Simulation summary

(110)-oriented silicon with hydrogen surface termination outside the reaction site, band of the bend of SiH bonded to three Si (4 modes per cell) at the reacting site after the step SiH3Cl(g) → SiH3* + Cl* (at two bonded surface atoms (bare Si and bare Si)), 1.3 nm² cell by DFT-PBEsol (remark: not checked against measurements; the product may have lower forms) → integrated IR absorption intensity per cell, polarised along the surface normal 1.3 km/mol
amorphous SiO2 surface with 4.1 OH groups per nm², band of the O-H stretch of OH bonded to Si (2 modes per cell) at the reacting site before the step O-H* + Si(nPr)Cl3 → O-Si(nPr)Cl2* + HCl, 1.5 nm² cell by r²SCAN+rVV10 (remark: not checked against measurements; one small patch, and a learned potential made the glass) → integrated IR absorption intensity per cell, polarised along the surface normal 65 km/mol